Computed values

We ran r2SCAN+rVV10 on tetragonal RbNaSr₂Ru₆As₆ in #99 and found that its bulk modulus is 51 GPa.
When triclinic Cs₂La₃Y₃Ge₅Se₇ in #1 is calculated with DFT (r2SCAN), the bulk modulus is 35 GPa.
We ran DFT (r2SCAN) on Ag2ZnO4 in Fddd and found that its bulk modulus is 91 GPa.
We ran DFT (r2SCAN) on monoclinic SrRh₃O₆ in #12 and found that its bulk modulus is 108 GPa.